Calculated properties

crystal & space group & case & theory & remark & result \\
\hline
gaseous MoCl5(OSiMe3) & - & name: pentachloro(trimethylsiloxo)molybdenum & binary-encounter-Bethe (BEB) theory on Hartree-Fock orbitals with an ωB97M-V threshold & not checked against measurements & k$_{iz}$ (Maxwellian, T$_{e}$ = 2 eV) 5.4e-16 m³/s; k$_{iz}$ (Maxwellian, T$_{e}$ = 3 eV) 5.1e-15 m³/s; k$_{iz}$ (Maxwellian, T$_{e}$ = 5 eV) 3.7e-14 m³/s; k$_{iz}$ (Maxwellian, T$_{e}$ = 10 eV) 2.1e-13 m³/s \\
niobium subnitride (Nb$_{2}$N) & No. 162 & C$_{\mathrm{i}}$ center, C on the N site with the host atom pushed off it, p(CH$_{4}$) = p(H$_{2}$) = 1 bar, assuming no compound formation & r2SCAN+rVV10 on rescaled r2SCAN geometries & not checked against measurements; the lowest interstitial has a host atom off its site, which may take a high barrier to reach; in the undisturbed crystal it would dissolve less, bind to vacancies more strongly and perhaps move faster; beyond the dilute limit, so only a formal value & base-10 logarithm of the solid solubility of carbon at 100 °C in atoms per matrix atom 2.4; base-10 logarithm of the solid solubility of carbon at 400 °C in atoms per matrix atom 3.7; base-10 logarithm of the solid solubility of carbon at 800 °C in atoms per matrix atom 4.6 \\
OSG (SiCOH) with a Si-CH$_{2}$-Si to Si-O-Si ratio of 1:3 (Si$_{32}$C$_{16}$O$_{48}$H$_{32}$ cell) & - & reaction Si-C + H2S → Si-SH + H-C of one molecule with one Si-C bond, attack at the Si of one SiO3C1 unit, 1.84 Å bond taken as typical, leaving C attached to 2 H and 2 Si at 110°, 110° and 110° to this bond & transition-state theory on r2SCAN+rVV10 & not checked against measurements; the glass is a bond-switching model; other bonds change too; no tunnelling or back reaction & lg A at 900 °C (prefactor A in s⁻¹, incl. ZPVE contribution) 10.8 \\
amorphous phase of In-Ga-Zn-O with 1:2:1 cation stoichiometry & - & Zn atom (neighbours O at 1.93, 1.95 and 1.96 Å; H at 1.68 Å; nearest metal Ga at 3.05 Å; 1.68 Å from the defect) at an O vacancy holding one H (charge -1; as H on metal; the missing O was bonded to 2 In, 1 Ga and 1 Zn; nearest metals Zn at 1.9 Å, In at 2.3 Å, In at 2.3 Å, Ga at 2.5 Å and In at 3.4 Å) & r2SCAN ΔSCF & not checked against measurements; a learned potential made the glass; it may ionize in a larger cell; metals trap two of the electrons, and in HSE06 such forms are almost never as stable as charge +1; without the cell's charged background, about 0.2 eV higher per unit of positive charge & Zn 2p core-level binding energy shift relative to the Zn average in the defect-free film -0.03 eV \\